Q: What does ωB97X-D3(BJ) give for the exchange reaction SiH(CH2CH3)(CH3)2(g) + Zn(C2H5)2(g) → SiH(CH2CH3)2(CH3)(g) + Zn(C2H5)(CH3)(g)?
A: The newly formed Si–C bond distance in product 1 is 1.88 Å, the Mayer bond order of the new Si-C bond in the first product is 1.07, the charge on Si in the first product from Hirshfeld population analysis is 0.35 e, the Zn-C distance (new bond, second product) is 1.94 Å, the BO_Mayer(Zn–C) of the new bond in product 2 is 1.01 and the partial atomic charge of zinc in the second product (Hirshfeld method) is 0.48 e.

Task: estimate the ωB97X-D3(BJ) result for the ligand-exchange reaction Si(CH3)3(N(CH3)2) + GeH4 → SiH(CH3)2(N(CH3)2) + GeH3CH3 in the gas phase.
Answer: reacting Si-C bond length in reactant 1 1.87 Å, Mayer bond order of the reacting Si-C bond in the first reactant 1.13, atomic charge of Si in the first reactant from Hirshfeld population analysis 0.41 e, internuclear distance of the reacting Ge–H bond in the second reactant 1.53 Å, Mayer bond order in reactant 2 of the Ge–H bond involved in the reaction 0.96 and Hirshfeld partial charge on the Ge atom of the second reactant 0.24 e

Q: What does B3LYP-D4/C-PCM give for the third intermediate in the aqueous cleavage of the Si-C bond of SiF3-C(SiH3)3 (a cluster model of SiC or SiCO) by F⁻ (3 further explicit waters, etchant at 1 mol/L, associative path; at this point: with the bond broken and a new group on the center)?
A: The Si-C bond distance (bond to the leaving group) is 5.638 Å, the silicon–oxygen distance in the new bond is 1.833 Å and the angle of the new bond relative to the bond to the leaving group is 38 °.

Task: estimate the ωB97X-D3(BJ) result for the product complex of the gas-phase ligand exchange Ni(CH2CHCH2)Cp + SiH2I2 → NiCpI + SiH2ICH2CHCH2 (singlet).
Answer: Si–C distance (bond formed in the reaction) 1.87 Å and silicon-carbon bond order from Mayer analysis for the bond that the reaction forms 1.05

Task: estimate the ωB97X-D3(BJ) result for the gas-phase ligand exchange SiH(N(CH3)2)3 + Al(CH3)3 → SiH(CH3)(N(CH3)2)2 + Al(N(CH3)2)(CH3)2.
Answer: newly formed Si–C bond distance in product 1 1.87 Å, Mayer bond order of the new Si-C bond in the first product 1.13, charge on Si in the first product from Hirshfeld population analysis 0.40 e, Al-N distance (new bond, second product) 1.78 Å, BO_Mayer(Al–N) of the new bond in product 2 1.14 and partial atomic charge of aluminum in the second product (Hirshfeld method) 0.57 e

Task: estimate the ωB97X-D3(BJ) result for the transition state of the gas-phase reaction CoCp(CO)2 + Si(OCH3)(OSiH3)3 → Co(CH3O)(CO)2 + Si(OSiH3)3(cyclo[CHCHCHCHCH]) (singlet path, step 2 of 2; second reactant: a molecular model of a methoxy group; surface modeled: silica).
Answer: Si–C distance (bond formed in the reaction) 1.90 Å and silicon-carbon bond order from Mayer analysis for the bond that the reaction forms 0.86

Task: estimate the ωB97X-D3(BJ) result for the gas-phase protolysis SiH(CH3)(OCH3)2 + CH3OH → SiH(OCH3)3 + CH4.
Answer: reacting Si-C bond length in reactant 1 1.85 Å, Mayer bond order of the reacting Si-C bond in the first reactant 1.15, atomic charge of Si in the first reactant from Hirshfeld population analysis 0.46 e, internuclear distance of the reacting H–O bond in the second reactant 0.96 Å and Mayer bond order in reactant 2 of the H–O bond involved in the reaction 0.98

Q: What does ωB97X-D3(BJ) give for an intermediate of the gas-phase reaction Ru(EtCp)(dmpd) + Si(NH2)4 → Ru(dmpd)(NH2) + Si(NH2)3(cyclo[C(CH2CH3)CHCHCHCH]) (singlet, with both the old and the new bonds; second reactant: a molecular model of an amino group; surface modeled: silicon nitride; dmpd: 2,4-dimethylpentadienyl)?
A: The Si–C distance (bond formed in the reaction) is 1.94 Å and the silicon-carbon bond order from Mayer analysis for the bond that the reaction forms is 0.84.

Q: What does ωB97X-D3(BJ) give for an intermediate of the gas-phase ligand exchange Si(CH3)3(N(CH3)2) + SiCl(CH3)3 → SiCl(CH3)2(N(CH3)2) + Si(CH3)4 (singlet, whose only reacting bonds are the old Si-C and the new Si-C)?
A: The Si–C distance (bond formed in the reaction) is 1.95 Å and the silicon-carbon bond order from Mayer analysis for the bond that the reaction forms is 0.86.

Q: What does ωB97X-D3(BJ) give for the transition state of the gas-phase reaction Hf(CH3)2Cp2 + SiH(NH2)3 → HfH(CH3)2Cp + Si(NH2)3(cyclo[CHCHCHCHCH]) (singlet path; second reactant: a molecular model of a hydride on nitride; surface modeled: silicon nitride) (remark: another of the model's groups binds in the highest saddle, which may lie too low)?
A: The Si-C distance (forming bond) is 2.20 Å and the forming-bond Si-C Mayer BO is 0.58.